Simulation summary

Compound & Space group & Case & Theory & Remark & Result \\
\hline
Ti2FeIr2PdZnGa & I212121 & -2.4% uniaxial strain along [100] & vdW-DF2 & - & density of states within about 0.4 eV of the Fermi level 0.373 states/eV per atom; spin polarisation near the Fermi level 3.96 %; largest spin moment on one atom 0.476 μB \\
Zr12AlSi5C6 & P-62m & on the lattice of Nb12AlSi5C6 & GGA-PBEsol & - & density of states within about 0.4 eV of the Fermi level 0.323 states/eV per atom \\
TaTiW2 & Pm-3m & - & TPSS & - & density of states within about 0.4 eV of the Fermi level 1.177 states/eV per atom \\
Pd3TiTeSe7 & Cm & - & mBEEF & - & density of states within about 0.4 eV of the Fermi level 0.323 states/eV per atom \\
Al6Te7Se & Pm & at 1 GPa & r2SCAN+D3(BJ) & doubtful: the average over energy may be far from the value at the Fermi level itself, and can even change the other way & density of states within about 0.4 eV of the Fermi level 0.186 states/eV per atom \\
Ta7CrAu4 & I4mm & - & HISS & - & density of states within about 0.4 eV of the Fermi level 0.356 states/eV per atom \\
Ru6Co6CuNi3 & Fmm2 & - & DFT-LDA & - & density of states within about 0.4 eV of the Fermi level 1.406 states/eV per atom; spin polarisation near the Fermi level -14.44 %; largest spin moment on one atom 1.363 μB \\
Sc3TiN2 & P63/mmc & at 6 GPa & DFT-LDA & - & density of states within about 0.4 eV of the Fermi level 0.731 states/eV per atom \\
MnNi5Ga6 & Immm & +1% biaxial strain in the (001) plane & HSE06 hybrid DFT & not the ground state; doubtful: it relaxed to a cell whose proportions differ from the given one's by over 8% & density of states within about 0.4 eV of the Fermi level 0.266 states/eV per atom; spin polarisation near the Fermi level -8.18 %; largest spin moment on one atom 4.121 μB; energy relative to the unstrained cell 1.574 meV/atom; mean in-plane stress, positive in tension 1.831 GPa \\
ordered Hf1.5Zr0.5O & C2/m & - & HSE06 hybrid DFT & - & density of states within about 0.4 eV of the Fermi level 0.252 states/eV per atom \\
ZrNbSn2Te8 & Pm & - & rev-vdW-DF2 & doubtful: the average over energy may be far from the value at the Fermi level itself, and can even change the other way & density of states within about 0.4 eV of the Fermi level 0.520 states/eV per atom \\
RuCu3Al8 & C222 & +3.6% biaxial strain in the (010) plane & rSCAN & - & density of states within about 0.4 eV of the Fermi level 0.375 states/eV per atom \\